Computed values

anisotropic Eliashberg theory in r2SCAN gives SrMg<sub>2</sub>Ga<sub>2</sub> [I4/mmm, #139] a superconducting temperature by anisotropic Eliashberg theory in r2SCAN of 0.0 K.
PBEsol gives ThCu<sub>2</sub>Si<sub>2</sub> [I4/mmm, #139] a net magnetic moment of 0.00 μB per atom.